Simulation summary

formula, space group, case, theory, remark, change in the rigid work of separation per Al atom (from the pure crystal's) [eV], peak traction (in rigid separation) [GPa], relative change in the peak traction (from the pure crystal's) [%]
Cu, Fm-3m, "cleavage through a sheet of Al on Cu sites in the (111) plane, 4.52 Al per nm² or 1 per 4 primitive cells of the plane, neutral cell, cut between atomic planes 2.06 Å apart", DFT (r2SCAN), not checked against measurements, -0.22, 21.7, -2.4